DFT results

- Si₀.₅Ge₀.₅(100)-(2 × 1) with singly H-capped dimer atoms and 3.3 × 10¹⁴ cm⁻² of added O, recoil ejection of SiO from the surface, kick along the outward normal to the group SiO as a whole with ligands that it shared with its neighbours, which has 3 Si-Ge and 1 O-Si bonds to the surface and whose Si lies 3.54 Å below the highest atom, 1.22 nm² cell at 0 K: r²SCAN molecular dynamics (remark: not checked against measurements) estimated residual outward kinetic energy of SiO after escape, for a recoil energy of 14.81 eV 3.70 eV, estimated residual outward kinetic energy of SiO after escape, for a recoil energy of 15.66 eV 4.43 eV, estimated residual outward kinetic energy of SiO after escape, for a recoil energy of 17.51 eV 5.87 eV